DFT results

| crystal | symmetry | case | functional | remark | result |
|---|---|---|---|---|---|
| trigonal MgZn2F6 | P-31m, trigonal | free carriers (electrons) | HSE06 with spin–orbit coupling | - | thermopower at 900 K for a doping level of 1e+18 cm⁻³ -547 μV K⁻¹; thermopower at 900 K for a doping level of 1e+19 cm⁻³ -351 μV K⁻¹; thermopower at 900 K for a doping level of 1e+20 cm⁻³ -166 μV K⁻¹ |
| orthorhombic BPS4 | I222, orthorhombic | free carriers (electrons) | r²SCAN with spin–orbit coupling | - | thermopower at 900 K for a doping level of 1e+18 cm⁻³ -695 μV K⁻¹; thermopower at 900 K for a doping level of 1e+19 cm⁻³ -497 μV K⁻¹; thermopower at 900 K for a doping level of 1e+20 cm⁻³ -301 μV K⁻¹; thermopower at 900 K for a doping level of 1e+21 cm⁻³ -127 μV K⁻¹ |
| tetragonal Sr5Si3 | I4/mcm, tetragonal | free carriers (electrons) | r²SCAN with spin–orbit coupling | The undoped crystal's own electrons and holes change the coefficient by 10 μV/K or more up to 10²¹ per cm³ at 300 K, up to 10²¹ at 600 K and up to 10²¹ at 900 K, and the second set's often at heavier doping and lower temperature too. Those values, of which some even have their sign reversed, hang on the overlap, and on giving electrons and holes the same relaxation time. r2SCAN can close a real gap. HSE06 gives these bands no gap | thermopower at 900 K for a doping level of 1e+18 cm⁻³ 0 μV K⁻¹; thermopower at 900 K for a doping level of 1e+19 cm⁻³ 0 μV K⁻¹; thermopower at 900 K for a doping level of 1e+20 cm⁻³ -2 μV K⁻¹; thermopower at 900 K for a doping level of 1e+21 cm⁻³ -24 μV K⁻¹ |
| Zn2OSe | I-42d | holes | HSE06 with spin–orbit coupling | - | thermopower at 900 K for a doping level of 1e+18 cm⁻³ 810 μV K⁻¹; thermopower at 900 K for a doping level of 1e+19 cm⁻³ 611 μV K⁻¹; thermopower at 900 K for a doping level of 1e+20 cm⁻³ 413 μV K⁻¹; thermopower at 900 K for a doping level of 1e+21 cm⁻³ 217 μV K⁻¹ |